Computed values

CaF12Sb2, neutral fluorine vacancy defect (site 5 of 6) in a sheet, 30-atom cell, from the pure elements / HSE06 (remark: doubtful: it includes the strain energy of another functional's geometry) / formation energy: 3.74 eV
AsGaIn2P2 (space group I-4m2) / r²SCAN / E_form: -0.39 eV/atom
Ga2In2Se3Te (space group P3m1), neutral gallium antisite on the indium site (site 1 of 4), 48-atom cell / r2SCAN+D3(BJ) / theoretical widest DOS gap near the Fermi level EF: 0.761 eV / theoretical energy gap between occupied and unoccupied states: 0.761 eV
AlPd9Ti2 (space group P4/mmm), zinc substitutional on aluminum, 1 in 4 / PBEsol / energy of substitution: 1.23 eV
Cs3FO4S (space group P-43m), selenium substitutional on fluorine, 1 in 4 / r2SCAN+D4 (remark: doubtful: differences from other cells or methods may come from unequal k-meshes, smearings or other settings) / highest spin moment of any atom: 0.772 Bohr magnetons
Ga5Sr (space group P6/mmm), (11-20)-oriented surface, 11.4 Å film / optB88-vdW / theoretical E_gap: 0.00 eV
BaLa2O5Pd (space group P4/mbm), indium substitutional on palladium, 1 in 4 / GW (G₀W₀@r2SCAN) / theoretical energy gap between occupied and unoccupied states: 1.393 eV
GaHf2N (space group P63/mmc), neutral hafnium vacancy defect, 32-atom cell, from the pure elements / SevenNet-l3i5 (machine-learned potential) / formation energy: 2.79 eV
lanthanum diantimonide (space group P21/c), (010)-oriented surface, 14.5 Å film / HSE06 (remark: doubtful) / electron work function: 3.67 eV
Cu3SbTe4 (space group I-42m), (100) surface, 15.1 Å film / HISS (remark: doubtful: it includes the strain energy of another functional's geometry) / E_surf: 0.54 J/m2
Ti2NbAl9 (space group Immm), neutral Al vacancy (site 3 of 4), 36-atom cell / PBEsol / density of states N(E) averaged over approximately EF ± 0.4 eV: 0.475 states/eV per atom
Sr2LaSc3Sn2O12 (space group R3) / HSE06 / mass per unit volume: 5.572 g/cc / mean nearest-neighbour distance: 2.117 Å / unit-cell parameter a: 5.634 Å / c-axis lattice parameter: 28.57 Å / mean separation ⟨d⟩ between lanthanum and its 6 closest neighbors: 2.455 Å / mean separation ⟨d⟩ between scandium and its 6 closest neighbors: 2.137 Å
Ni3Pt2Sn4 (space group P3m1) / HSE06 / density of states N(E) averaged over approximately EF ± 0.4 eV: 0.325 states/eV per atom
CoMoRuTi3 (space group P4mm), neutral titanium vacancy defect (next to 4 Co, 4 Ru and 6 Ti), 24-atom cell / r²SCAN / average outward displacement of the defect's nearest neighbors: -0.010 Å / largest atomic shift in the host crystal: 0.237 Å
CuRhTi6 (space group I4/mmm), (100)-oriented surface, 4.3 Å film / HISS / electron work function: 4.07 eV
Mg2C (space group Fm-3m), (111) surface, 9.4 Å film / HSE12s (remark: doubtful: it includes the strain energy of another functional's geometry) / E_surf: 0.99 J/m2
As3In7P2Sb2 (space group Cm), aluminum substitutional on indium (site 1 of 7), 1 in 21 / r²SCAN / unit-cell parameter a: 7.549 Å / b-axis lattice constant: 4.349 Å / c-axis lattice parameter: 25.09 Å / average distance from the dopant site to its 4 nearest neighbors: 2.583 Å / volumetric strain based on volume per atom: -0.948 %
Zr4NbC2N3 (space group Cm) / PBEsol / unit-cell parameter a: 11.21 Å / b-axis lattice constant: 6.475 Å / c-axis lattice parameter: 13.64 Å
CuMnNi2 (space group I4/mmm) / r²SCAN / magnetic moment per atom: 1.13 μB/atom
Ge2IrPd (space group Pmn21), (100)-oriented surface, 3.6 Å film / LDA / density of states N(E) averaged over approximately EF ± 0.2 eV: 0.650 states/eV per atom
AgCeGe (space group P63mc) / r2SCAN-L / magnetic moment per atom: 0.34 μB/atom
Hf2Zn3 (space group Cmcm), (001)-oriented surface, 8.4 Å film / HISS (remark: doubtful: it includes the strain energy of another functional's geometry) / E_surf: 1.85 J/m2
Se6TaTe2W3 (space group P-6m2), neutral tellurium vacancy defect, 36-atom cell, from the pure elements / TM (remark: doubtful: it includes the strain energy of another functional's geometry) / formation energy: 2.75 eV
Ag2AlF5 (space group Immm) / SOGGA (remark: doubtful: it includes the strain energy of another functional's geometry) / E_form: -2.17 eV/atom